{"formula": "RbK₂Gd(AsO₄)₂", "sg": "P-3m1", "xc": "r2SCAN", "K quadrupolar coupling magnitude [MHz]": 0.981, "highest NQR transition frequency for K [MHz]": 0.491, "Vzz(Gd) [×10²¹ V/m²]": 1.84, "EFG asymmetry parameter η at the Gd site": 0.00, "Gd quadrupolar coupling magnitude [MHz]": 56.6, "highest NQR transition frequency for Gd [MHz]": 28.3}